Calculated properties

Crystal & Symmetry & System & Functional & Remark & Result \\
\hline
GaPbO$_{3}$ & P$\bar{3}$1m, #162 & lattice parameters set to AlPbO$_{3}$ values & evGW0@r2SCAN & - & theoretical lowest direct bandgap 1.373 eV \\
Mg$_{4}$HgSTe$_{4}$ & R3m, #160 & lattice parameters set to Cd$_{4}$HgSTe$_{4}$ values & DFT (r2SCAN) & without LO-TO splitting & ω$_{max}$(Γ) 344 cm⁻¹ \\
Rb$_{2}$Cd$_{2}$F$_{4}$BrCl & I4mm, #107 & under 0.5 GPa pressure & DFT (r2SCAN) & - & static dielectric constant κ 5.0 \\
K$_{2}$NaIrH$_{6}$ & Fm$\bar{3}$m, #225 & - & DFT (PBEsol) & - & enthalpy of formation -0.40 eV atom⁻¹ \\
NiPd2Zn & Fm-3m & - & DFT (PBEsol) & - & theoretical electronic band gap 0.00 eV \\
In$_{3}$Se$_{2}$SF$_{3}$ & R32, #155 & - & DFT (PBEsol) & - & harmonic average of the effective mass of holes over crystal directions 0.995 m₀ \\
HfTaNbC$_{2}$ & C2, #5 & - & hybrid DFT (HSE06) & - & theoretical electronic band gap 0.00 eV \\
TiCoSi & P4/nmm, #129 & - & DFT (r2SCAN) & - & mean density of states in a window of roughly ±0.4 eV centred on E$_{F}$ 0.644 states/eV per atom; highest phonon frequency at q = 0 for the cell used in the calculation 430.4 cm⁻¹ \\